{"compound": "the gas-phase reaction SiH3Cl + NH3 → SiH2Cl(NH2) + H2", "method": "PBE0-D3(BJ)", "remark": "not checked against measurements; the barrier from the reactants' complex may be much higher", "activation enthalpy at 298 K (one step, from separated reactants) [kJ/mol]": 121.3, "activation entropy at 298 K and 1 bar (one step, from separated reactants) [J/(mol K)]": -140}
{"compound": "gas-phase reaction Be(NEt2)2 → BeH(NEt2) + EtN=CHMe", "method": "r2SCAN-D4//PBE0-D3(BJ)", "remark": "not checked against measurements; the saddle lies below the separated products", "activation enthalpy at 298 K (one step) [kJ/mol]": 147.8}